When Ru at the Σ5 (310)[001] symmetric tilt grain boundary in fcc Ir (most stable site, one solute atom per 0.94 nm²) is calculated with r2SCAN, the minimum Ru-Ir distance from the solute is 2.63 Å, the Bader charge of the ruthenium solute is 0.42 e and the volume of the Voronoi polyhedron around the Ru solute is 14.0 Å³. When Ru substituting for Al at the Σ3 (111)[1-10] symmetric tilt grain boundary in CsCl-type IrAl (most stable site, one solute atom per 0.62 nm²) is calculated with r2SCAN, the minimum Ru-Ir distance from the solute is 2.74 Å, the minimum Ru-Al distance from the solute is 3.13 Å, the Bader charge of the ruthenium solute is 0.27 e, the Hirshfeld spin moment of the Ru solute is 1.27 Bohr magnetons and the volume of the Voronoi polyhedron around the Ru solute is 17.1 Å³.